Computed values

LuZrGe4 (Amm2), (100) surface
functional: r2SCAN
E_vac − E_F: 4.36 eV

triclinic V₄Zn₂O₉ (P1̄)
functional: r²SCAN+U
volume: 10.1 Å³/atom

BaBiSe3 (P212121)
functional: r2SCAN
net spin moment: 0.00 μB/atom

trigonal Zn₂MgN₂ (P3̄m1)
functional: rev-vdW-DF2
computed minimum direct band gap: 0.28 eV

(0 1 1) triclinic SnHgAg₂TeS₃ surface (P1)
functional: r2SCAN
remark: perhaps lowered by a distortion
surface formation energy: 0.25 J/m^2

hexagonal Ta₇Cu₃O₁₉ (P6₃/m)
functional: HSE06
computed minimum direct band gap: 2.65 eV
computed band gap with SOC: 2.45 eV

monoclinic Co₂HfPa (P2₁/m)
functional: r2SCAN
volume: 16.8 Å³/atom

Sm3AlS6 (Cmc21)
functional: r2SCAN
shear elastic modulus: 30 GPa
Young's modulus: 80 GPa